r2SCAN ΔSCF run on diamond-cubic Ge (space group Fd-3m, cubic), C_Ge–N_Ge pair, at the measured lattice, charge -1, atom: N with 3 Ge at 1.94 Å, part of the defect (remark: such values missed their lab check; one k-point can split like atoms by about 0.3 eV) finished: N 1s BE shift referenced to the nitrogen-on-germanium defect with charge -1 = 0.26 eV, N 1s initial-state CLS vs. N_Ge (q = -1) = 0.15 eV, final-state relaxation contribution to the N 1s BE shift (reference: N on the Ge sublattice at charge -1) = 0.11 eV
r2SCAN+rVV10 run on one Ne atom on free-standing monolayer h-BN with a ten-atom hole (two fused rings) whose 8 rim atoms each carry one H, the relaxed defect's two sides differ, and one is called the upper, in its physisorption well on the upper side finished: calculated Γ-point energy gap Eg in a supercell with 94 sheet atoms = 4.91 eV
HSE06 on r2SCAN geometries run on a-InGaZnO (In:Ga:Zn = 2:3:1), O atom (of a hydroxyl; neighbours Ga at 2.05 Å (which has 5 O), Ga at 2.09 Å (6 O), In at 2.38 Å (5 O); H at 0.969 Å; 0.97 Å from the defect) at interstitial H (charge -1; as a hydroxyl; nearest metals Ga at 2.3 Å, Ga at 2.4 Å, Ga at 2.5 Å, In at 2.5 Å and In at 2.8 Å) (remark: such values missed their lab check; a learned potential made the glass; it may ionize in a larger cell; metals trap two of the electrons, and in HSE06 such forms are almost never as stable as charge +1) finished: ¹⁷O C_Q = -5.25 MHz, asymmetry parameter η of the electric field gradient tensor = 0.16
ωB97M-V/SMD//B3LYP-D4 run on the aqueous cleavage of the Ge-Ge bond of Ge(GeH3)(OH)2-GeH3 (a cluster model of germanium) by HF with acetic acid, 3 further explicit waters, etchant at 1 mol/L, its parts already together, associative path (remark: this method missed its lab check) finished: electronic energy of the exit-channel complex relative to the separated-reactant asymptote = -65.4 kJ mol⁻¹